{"formula": "Si: the Si(001) surface with 1 N and 3 H added, structure 266717", "xc": "r²SCAN", "energy change from the start [eV]": -0.41}
{"formula": "MoSe2: monolayer MoSe2 with 1 F, 1 Mo and 1 O added, and 1 Se removed, structure ef604a", "xc": "PBEsol", "energy change from the start [eV]": -0.35}